DFT results

According to WC, monoclinic Sn₇Au₂Ni₄ [C2/m] (remark: doubtful: it includes the strain energy of another functional's geometry) has a ΔHf of -0.15 eV atom⁻¹.

At the optB88-vdW level, orthorhombic SnCd₂SiP₄ [Ama2] (remark: doubtful: it includes the strain energy of another functional's geometry) shows a ΔHf of -0.10 eV atom⁻¹.

According to r²SCAN, Co7Ag3 [Amm2] has a ΔHf of 0.28 eV atom⁻¹.

At the r²SCAN level, orthorhombic InAl₃Mo₂Sc [Fmm2] shows a ΔHf of -0.29 eV atom⁻¹.

According to optB86b-vdW, a two-dimensional (2D) nanosheet of monoclinic PtSnTaS₆ [Cm] (1-layer-thick film) (remark: doubtful: it includes the strain energy of another functional's geometry) has a ΔHf of -0.60 eV atom⁻¹.

At the N12 level, BaNi2Si [R-3m] (remark: doubtful: it includes the strain energy of another functional's geometry) shows a ΔHf of -0.45 eV atom⁻¹.

At the LDA level, orthorhombic GaTi₄N₂ [Cmcm] (remark: doubtful: it includes the strain energy of another functional's geometry) shows a ΔHf of -1.53 eV atom⁻¹.

At the LDA level, HfMoSi [Pnma] (remark: doubtful: it includes the strain energy of another functional's geometry) shows a ΔHf of -0.73 eV atom⁻¹.

At the r2SCAN+SOC level, tetragonal Pt₃Mg₅ [I4/mcm] (remark: doubtful: it includes the strain energy of another functional's geometry) shows a ΔHf of -0.70 eV atom⁻¹.

At the r²SCAN level, La3AgAl3Ge2 [P-62m] shows a ΔHf of -0.64 eV atom⁻¹.

According to PBEsol, trigonal Bi₂ZrHf₃As₂ [P3m1] has a ΔHf of -0.73 eV atom⁻¹.

According to PET-OMat-S (machine-learned potential), tetragonal Li₄Rb₄SeSTe₂ [I4mm] has a ΔHf of -1.11 eV atom⁻¹.